When an In atom (neighbours O at 2.07, 2.08, 2.13, 2.20, 2.30 and 2.57 Å; nearest metal Ga at 3.34 Å; 2.49 Å from the defect) at interstitial H (charge +1; as a hydroxyl; nearest metals Zn at 2.4 Å, In at 2.5 Å, In at 2.7 Å, Ga at 3.0 Å and In at 3.0 Å) in amorphous In-Ga-Zn oxide (In:Ga:Zn = 3:1:2) is calculated with LAK ΔSCF on r²SCAN geometries (remark: not checked against measurements; a learned potential made the glass; without the cell's charged background, about 0.2 eV higher per unit of positive charge), the In 3d core-level shift (CLS) from the mean In binding energy in the pristine film is -0.06 eV.